DFT results

ωB97M-V//r²SCAN+rVV10 predicts that SO₂ adsorbate on a substrate-free MoS₂ monolayer (coverage 0.72 per nm², intact) (remark: not checked against measurements) has an adsorbate binding energy E_b (more negative = stronger binding) of -0.24 eV.